According to revTPSS, Pd3Ge [Pm-3m] (on the lattice of Pd3Sn) has a DOS within ~0.2 eV of E_F of 0.346 states/eV per atom and a mean magnitude of the group velocity on the Fermi surface of 2.134 10⁵ m/s.

At the DFT-LDA level, Ta4GaSiN2 [P-6m2] (on the lattice of V4GaSiN2) shows a DOS within ~0.2 eV of E_F of 0.395 states/eV per atom.